DFT results

The (010) surface of AuAsTe in P-1 (10.7 Å film) was studied in HSE (remark: doubtful: it includes the strain energy of another functional's geometry), where its surface energy equals 0.00 J/m². Within GGA-PBEsol, the (101) surface of Rh4Ni in I4/mmm (7.9 Å film) is found to have a density of states within about 0.2 eV of the Fermi level of 1.835 states/eV per atom. Within GGA-PBEsol, vanadium substituting for Pt (4-fold site) in trigonal Pt2Si in P31m, no. 157 (1-in-18 replacement) (remark: doubtful: a reported test of magnetic order or of stability may not show what is said of it) is found to have a substitution energy of 1.14 eV. Within HISS, the (001) surface of Ag4Cu3 in C2/m (7.5 Å film) is found to have a theoretical band gap of 0.00 eV.